DFT results

| Compound | Space group | Method | Result |
|---|---|---|---|
| CuMgO2 | I41/amd | r²SCAN+U | mean Bader charge (Cu) 1.14 e; mean Bader charge (Mg) 1.75 e; mean Bader charge (O) -1.45 e |
| Ba2PbPuO6 | Fm-3m | r²SCAN+U | mean Bader charge (Ba) 1.60 e; mean Bader charge (Pb) 2.13 e; mean Bader charge (Pu) 2.41 e; mean Bader charge (O) -1.29 e |
| NaBiSnCl6 | P-31c | r²SCAN+rVV10 | mean Bader charge (Na) 0.88 e; mean Bader charge (Bi) 1.76 e; mean Bader charge (Sn) 1.40 e; mean Bader charge (Cl) -0.67 e |
| Sc3Pt4In4 | Immm | DFT-r2SCAN | mean Bader charge (Sc) 1.65 e; mean Bader charge (Pt) -1.60 e; mean Bader charge (In) 0.37 e |